{"formula": "Zn4Pd4EuSrBa2", "sg": "#12", "xc": "PBEsol", "Sr–neighbour distance averaged over the 12 closest atoms [Å]": 3.197, "Eu–neighbour distance averaged over the 12 closest atoms [Å]": 3.168}
{"formula": "SrEu3Mg4Bi8", "sg": "Amm2", "xc": "PBEsol", "Sr–neighbour distance averaged over the 12 closest atoms [Å]": 3.582}